Q: What does rev-vdW-DF2 give for the band of the Si-H stretch of SiH bonded to three Si (one mode per cell) at the reacting site after the step SiH4(g) → SiH3* + H* (at neighbouring atoms of two dimers in one row (bare Si and bare Ge)) on Si(001)-2×1 surface without adsorbates (2.4 nm² cell) (remark: not checked against measurements; the product may have lower forms)?
A: The infrared intensity per cell for polarization perpendicular to the surface is 12 km/mol.

Q: What does r2SCAN+rVV10 give for the reaction RuO4 → RuO3* + O* at a full inhibitor layer of butylphosphonic acid (bound by BuPO3H2 → PC4H10O3* + ½ H2; 5.7 per nm²), less one molecule per cell, on clean (0001) facet of Ru (1.57 nm² cell) (remark: not checked against measurements; other bonds change too; the reference layer relaxed to a lower form; the top may be a constrained point on the way into the layer)?
A: The energy of the transition state with respect to the separated reactants is -1.41 eV and the inhibitor-induced shift in transition-state energy (inhibited minus uninhibited surface, each at its best site) is 3.86 eV.

Task: estimate the HSE result for interstitial O near the interface of amorphous HfO2 on amorphous In3GaZn2O8 (5.8 Å into the amorphous In3GaZn2O8 from interface 2, bonded to 1 O at charge +2, bonded to 1 Ga + 2 In + 1 Zn at charge -2) (remark: one site in one model; shallow levels aren't counted; includes a wider rearrangement of the stack; the defect moves or rebonds away from this site).
Answer: lowest-formation-energy charge state with the Fermi level at the valence band edge of amorphous In₃GaZn₂O₈ 2 e and stable charge state at the CBM of amorphous In₃GaZn₂O₈ -2 e

Task: estimate the vdW-DF2 result for MoF6 adsorbed on bare Cu(111) (coverage 1.14 per nm², intact).
Answer: shortest F-Cu bond length between adsorbate and surface 2.15 Å

Q: What does r²SCAN give for an In atom (with a share of the trapped electrons; neighbours O at 2.09, 2.10 and 2.15 Å; nearest metal In at 2.68 Å; 1.49 Å from the defect) at an O vacancy (charge 0; the missing O was bonded to 3 In and 1 Ga; nearest metals In at 1.5 Å, In at 2.1 Å, In at 2.4 Å, Ga at 2.8 Å and In at 3.7 Å) in a-InGaZnO₄ model prepared by cooling at 270 K/ps (remark: not checked against measurements; a learned potential made the glass; with the core hole its sign may differ)?
A: The initial-state ΔBE(In 1s) vs. the In mean in the defect-free film is 0.68 eV and the initial-state chemical shift of the In 1s XPS binding energy from the same atom's defect-free value is 0.20 eV.

Q: What does r2SCAN+rVV10//rev-vdW-DF2 give for Al(CH₃)₂Cl* dissociation to Al(CH₃)Cl* + CH₃* on RuAl(100)-Al (remark: this method puts whole depositions too far uphill)?
A: The reaction energy with each species adsorbed separately is 0.64 eV.

Task: estimate the r2SCAN with HSE06 band edges result for interstitial Ta in bixbyite In2O3 (space group Ia-3) (with the pure elements as reservoirs) (remark: a lower state may be missing; an unsure finite-size correction; not checked against measurements).
Answer: midgap formation energy -4.00 eV and favored charge state for the Fermi level at the gap center 5 e

Task: estimate the ωB97M-V//PBE0-D3(BJ) result for the gas-phase reaction RhCp(CO)(PMe3) → RhCp(PMe3) + CO (remark: not checked against measurements; unsure, as CCSD(T) disagrees; a ground state's spin is unsure).
Answer: bond dissociation enthalpy at 298 K 231.3 kJ mol⁻¹, Gibbs free energy of reaction at 298 K and 1 bar 180 kJ mol⁻¹, Gibbs free energy of reaction at 500 K and 1 bar 145 kJ mol⁻¹ and Gibbs free energy of reaction at 700 K and 1 bar 110 kJ mol⁻¹

Task: estimate the r²SCAN result for Au on C's site in C (space group Fd-3m) (charge -1, 2 unpaired electrons) (remark: rough, as its spin state depends on the k-points).
Answer: distance of the gold atom from its nominal lattice position 0.08 Å

Task: estimate the RPBE on r2SCAN+rVV10 geometries result for one Ta adatom on free-standing monolayer h-BN with a tetravacancy (one N and its three neighbours removed) whose 6 rim atoms each hold one H (remark: the same calculation in r2SCAN+rVV10 missed its lab check).
Answer: energy at the penetration transition state, referenced to the free atom 0.44 eV and transition-state energy for passing through the sheet, relative to an adatom on the pristine sheet 0.54 eV

Q: What does HSE06 ΔSCF on r2SCAN+rVV10 geometries give for a surface Ga atom (bonded to 5 O and F; 2.9 Å below the surface's top heavy atom; one of 4 alike) of fluorinated β-Ga2O3(010), with 2.9 terminal F and 8.7 bridging F per nm² (remark: its lab check passed, but had no case like this; the surface is metastable, as it has a lower form; its calibration, in a metal, may not carry over)?
A: The binding energy E_b of the gallium 2p3/2 level with respect to the vacuum level on a scale anchored to one measured peak is 1124.87 eV.

Q: What does harmonic transition-state theory on r2SCAN+rVV10//rev-vdW-DF2 give for the reaction Mo(OH)* → MoO* + H* on Si-terminated Mo3Si(110) (remark: the same calculation in rev-vdW-DF2 missed its lab check on barriers; the barrier may be too low, as DFT didn't follow the whole path)?
A: The log₁₀ of the forward rate constant k_f (s⁻¹) at 200 °C is -2.3, the log₁₀ of the forward rate constant k_f (s⁻¹) at 300 °C is 0.2, the log₁₀ of the forward rate constant k_f (s⁻¹) at 400 °C is 2.0 and the log10 of the backward rate constant in site⁻¹ s⁻¹ at 300 °C and unit coverages is 1.1.

Task: estimate the ωB97X-D3(BJ) result for the reactant complex of the gas-phase reaction Al(CH3CH(CH3)O)(CH3)2 + HOSiH2OSiH2OH → Al(OSiH2OSiH2OH)(CH3CH(CH3)O)(CH3) + CH4 (singlet; path: direct proton transfer from the second OH; second reactant: a molecular model of a pair of neighbouring silanols; surface modeled: silica).
Answer: Al–O distance (bond formed in the reaction) 1.87 Å, aluminum-oxygen bond order from Mayer analysis for the bond that the reaction forms 0.58, H–C distance (bond formed in the reaction) 5.36 Å, hydrogen-carbon bond order from Mayer analysis for the bond that the reaction forms 0.00, H–O distance (bond formed in the reaction) 1.79 Å and hydrogen-oxygen bond order from Mayer analysis for the bond that the reaction forms 0.07

Q: What does a collision-limit estimate on ωB97M(2)//PBE0-D3(BJ) give for the gas-phase reaction SiBr(OMe)3 → Si(OMe)3 + Br (remark: not checked against measurements)?
A: The log10 of the upper limit to the high-pressure-limit rate constant (s⁻¹) at 200 °C is -30.4, the log10 of the upper limit to the high-pressure-limit rate constant (s⁻¹) at 300 °C is -22.1 and the log10 of the upper limit to the high-pressure-limit rate constant (s⁻¹) at 400 °C is -16.3.

Task: estimate the rev-vdW-DF2 result for the reaction CH3C* → CH3* + C* on Al-terminated Al3Ta(110) (remark: not checked against measurements).
Answer: reaction energy with each species adsorbed separately 0.87 eV

Q: What does ωB97M(2)//PBE0-D3(BJ) give for the gas-phase reaction InEt3 + NH3 → InEt2(NH2) + C2H6 (remark: not checked against measurements; the barrier from the reactants' complex may be much higher)?
A: The single-step enthalpy barrier at 298 K from separated reactants is 63.8 kJ mol⁻¹.

Task: estimate the rev-vdW-DF2 result for acetic acid adsorbed on bare β-Mo2N(001) (coverage 0.69 per nm², intact) (remark: the same calculation in r2SCAN+rVV10 missed its lab check; the surface is metastable, as it has a lower form).
Answer: E_ads (negative for stable adsorption) -1.71 eV

Task: estimate the LAK ΔSCF on r2SCAN geometries result for an O atom (of a hydroxyl; neighbours Zn at 1.96 Å (which has 4 O), In at 2.10 Å (5 O); H at 0.975 Å; 0.97 Å from the defect) at interstitial H (charge -1; as a hydroxyl; nearest metals Zn at 2.4 Å, Zn at 2.5 Å, In at 2.5 Å, In at 2.9 Å and In at 3.3 Å) in a-InGaZnO (In:Ga:Zn = 5:1:3) (remark: a learned potential made the glass; it may ionize in a larger cell; metals trap two of the electrons, and in HSE06 such forms are almost never as stable as charge +1; includes a lasting rearrangement of the glass; without the cell's charged background, about 0.2 eV higher per unit of positive charge).
Answer: E_B(O 1s) − ⟨E_B(O 1s, defect-free film)⟩ 2.14 eV

Q: What does scalar-relativistic MP2 give for an isolated pair of neutral Sn and Ba atoms (lowest electronic state found, relative to the separate atoms) (remark: not checked against measurements)?
A: The interatomic potential energy U(r) at r = 1.6 Å is 33.59 eV, the interatomic potential energy U(r) at r = 1.8 Å is 16.01 eV, the interatomic potential energy U(r) at r = 2 Å is 7.226 eV, the interatomic potential energy U(r) at r = 2.2 Å is 2.919 eV, the interatomic potential energy U(r) at r = 2.4 Å is 0.912 eV and the interatomic potential energy U(r) at r = 2.6 Å is -0.006 eV.

Q: What does r2SCAN+rVV10 give for a full inhibitor layer of octylphosphonic acid (bound by OctPO3H2 → PC8H18O3* + ½ H2) on clean (110) facet of Mo (1.54 nm² cell, 5.9 molecules per nm²) (remark: this method missed its lab check on layers' densities and losses)?
A: The reaction energy per molecule, averaged over the layer is -3.20 eV and the reaction energy of putting back the most weakly held molecule is -2.53 eV.

Task: estimate the HSE result for substitutional copper on the titanium site in anatase (TiO₂) (charge +1, spin 2, about Cs symmetry, nucleus: O with 2 Ti at 1.92 Å and 1 Cu at 1.96 Å, 1.96 Å from the atom with the most spin) (remark: a lower, rearranged state exists; the sign means little, as η is near 1).
Answer: ¹⁷O NQCC -4.33 MHz and asymmetry parameter of the electric-field-gradient (EFG) tensor 0.93

Task: estimate the RPBE on rescaled r2SCAN geometries result for a suspended 0.55 nm diameter [101̄0]-oriented nanowire of hexagonal Os (space group No. 194) (8 atoms per repeat, 300 K, current along the wire) (remark: not checked against measurements; functionals differ widely on its moments; its moments gain little, and may vanish with more k-points).
Answer: ballistic conductance G with a rigid -0.2 eV shift of the Fermi level 2.55 G₀, ballistic conductance G with a rigid -0.1 eV shift of the Fermi level 3.83 G₀, ballistic conductance G with a rigid +0.1 eV shift of the Fermi level 4.82 G₀ and ballistic conductance G with a rigid +0.2 eV shift of the Fermi level 4.80 G₀

Q: What does rev-vdW-DF2 give for a cluster of 4 Rh atoms on a MoTe₂ monolayer (lowest form found, unreacted with the surface) (remark: the same calculation in r2SCAN+rVV10 missed its lab check; the flat form isn't level)?
A: The average adatom–adatom binding energy per atom of the cluster, isolated-adatom reference (positive = attractive) is 0.67 eV, the E/atom above the bulk metal is 2.07 eV, the average binding energy per atom of the supported cluster, free-atom reference (positive = bound) is 4.04 eV and the energy required to break up into separate 2- and 2-atom clusters on the surface is -0.45 eV.

Q: What does B3LYP-D4/C-PCM with no outer waters give for the dication [Co(NH₂OH)₂(H₂O)₄]²⁺ in water (octahedral, quartet, ligand bound by 1 O on N and 1 amine N, protonated at O on N and amine N; ligand, in any protonation state: hydroxylamine)?
A: The maximum harmonic frequency ω_max is 3829 cm-1.